Computed values

formula  space group  system  functional  electrical resistivity at 300 K [μΩ cm]
TiAu3  I4/mmm  -  DFT-r2SCAN  38.7
Nb3C2  R3m  -  DFT-PBEsol  32.9
Mg2In  Pmmn  -  DFT-PBEsol  9.2
ZrIr2Ga  P4/mmm  -  DFT-r2SCAN  11.4
ZrCuAl2  Cmcm  -  DFT-r2SCAN  72.1
Ti2HfSn  Cmcm  -  DFT-r2SCAN  49.1
Ca2Pt2Ga  Immm  -  DFT-PBEsol  17.4
TaNb6Pd  I4/mmm  -  DFT-r2SCAN  26.2
RuB (ruthenium monoboride)  Immm  -  DFT-r2SCAN  6.6
CuAg3  Pm-3m  -  DFT-PBEsol  2.4
ZrCu4Al  F-43m  -  DFT-PBEsol  36.5
HfZnAl2  P4/mmm  -  DFT-PBEsol  6.3
HfNb2Ti3N6  P312  on the lattice of HfNb2Mo3N6  DFT-PBEsol  24.9
Ta2TiV2N5  P3m1  -  DFT-PBEsol  32.1
Sc2ZrZn3  P4/mmm  -  DFT-PBEsol  48.3
BaIr2Sb2  I4/mmm  -  DFT-PBEsol  54.1